Calculations on BN adsorbed on Al/Co-terminated CoAl(110) with optB88-vdW//rev-vdW-DF2 (remark: the same calculation in rev-vdW-DF2 missed its lab check) yield a formation energy (against BH3(g), NH3(g) and H2(g)) of -1.07 eV.

Calculations on F-doped amorphous In-Ga-O (one F_O, In:Ga = 1:1) (on O site, pre-defect bond distances to Ga/In/In = 1.83/2.09/2.10 Å, E_C − E_F = 0, w.r.t. ½F₂ and ½O₂) with DD-PBE0 (remark: a learned potential made the glass; not checked against measurements; one site in one model) yield a formation energy (charge +1) of -0.15 eV.